According to DFT-HSE06, the silicon–carbon complex (Si$_{\mathrm{Al}}$–C$_{\mathrm{O}}$) in alpha-aluminum oxide (No. 167) (charge +1, spin 1, about C1 symmetry, nucleus: Al with 5 O at 1.81 to 1.99 Å and 1 C at 2.18 Å, 2.18 Å from the atom with the most spin) has an aluminum-27 nuclear quadrupole coupling eQV_zz/h of 4.44 MHz, a quadrupolar asymmetry parameter η$_Q$ of 0.70, a spin density integrated over the atom's Voronoi cell of 0.071 electrons, a PAW-sphere s spin population of the atom of 0.007 electrons, a PAW-sphere p spin population of the atom of 0.021 electrons and a d-projected spin magnetization within the atom's PAW sphere of 0.016 electrons.
At the DD-PBE0 on HSE06 geometries level, the hydrogen–titanium complex (H$_{\mathrm{i}}$–Ti$_{\mathrm{Al}}$) in wurtzite aluminum nitride (No. 186) (charge +1, spin 1/2, about Cs symmetry, nucleus: Al with 4 N at 1.88 to 1.90 Å, 3.21 Å from the atom with the most spin) (remark: this charge is never the stable one) shows an aluminum-27 nuclear quadrupole coupling eQV_zz/h of -1.64 MHz and a spin density integrated over the atom's Voronoi cell of 0.008 electrons.